Sn substituting for Al (next to 6 Al, 2 Cu and 4 Mo) in Mo4NiCuAl10 (space group Pmmm) (1 in 20) was studied in SevenNet-0 (machine-learned potential), where its energy of substitution equals 0.66 eV. Within PBEsol, In5N2P3 (space group Cm, #8) is found to have a calculated energy separation between the highest filled and lowest empty states of 0.000 eV. Sc2GeS (space group R-3m) was studied in HSE06, where its DOS near EF (about ±0.4 eV) equals 0.191 states/eV per atom. Within r2SCAN, the (001) surface of OsBiSe (space group P21/c) (12.0 Å film) is found to have a calculated energy gap of 0.00 eV. Within r2SCAN, a magnesium substitutional on titanium (site 3 of 3) in Ti5Ir3 (space group P4/mmm, #123) (1 of 20 replaced) is found to have a length of lattice vector a of 3.068 angstrom, a lattice parameter c of 12.92 angstrom, an average distance from the dopant site to its 14 nearest neighbors of 2.918 angstrom and a relative change in volume per atom of 0.313 %. Within vdW-DF, a thin film exposing the (001) face of CoNi (~8 Å thick ({10-11} of the parent hexagonal lattice), outermost Co replaced by Mn) is found to have a work function φ of 4.65 eV. Within r2SCAN, the (100) surface of V2AgO6 (space group P-1) (13.8 Å film) (remark: doubtful) is found to have an ionisation energy of 6.95 eV. Within HSE06, neutral hydrogen at an interstitial site in Fr2ZnTe2 (space group C2/c, #15) (30 atoms/cell) is found to have a calculated largest energy gap near the Fermi level of 1.300 eV, a calculated energy separation between the highest filled and lowest empty states of 1.300 eV and a net spin magnetic moment per cell of 1 μ_B. Within HSE06, a germanium substitutional on silicon in ZrPdSi (space group Pnma, #62) (1 of 8 replaced) is found to have an energy of substitution of 0.25 eV. Within PBEsol, the (11-20) surface of Ti3Cu4Al2 (space group P-3m1) (4.2 Å film) is found to have a γ_surf of 1.91 J/m². high tridymite (SiO2) was studied in HSE06 (remark: doubtful), where its hole effective mass (harmonic mean over directions) equals 1.410 mₑ. Within SevenNet-0 (machine-learned potential), a tungsten substitutional on nickel in B2 NiAl (1 of 16 replaced) is found to have an energy of substitution of 1.69 eV. Within HSE06, the Y2Ge5(100) surface (space group Pmmn, #59) (film thickness 3.9 Å) (remark: doubtful: it includes the strain energy of another functional's geometry) is found to have a γ_surf of 0.85 J/m². Within r2SCAN, La2Co3NiSi4 (space group P-4m2, #115) is found to have a DOS near EF (about ±0.4 eV) of 0.604 states/eV per atom, a spin polarisation of the electronic states near the Fermi level of 16.45 % and a largest atomic spin magnetic moment of 1.206 μ_B. Ga3B15P16O2 (space group Cm, #8) (middle pair) was studied in PBEsol (remark: doubtful: the cells may differ in a second way, such as a distortion that only some of them made, so their differences needn't come from the stated change), where its pair binding energy (negative = bound) equals -4.556 eV. the Ti2NbC(100) surface (space group C2/m, #12) (film thickness 9.9 Å) was studied in HISS, where its work function φ equals 3.97 eV.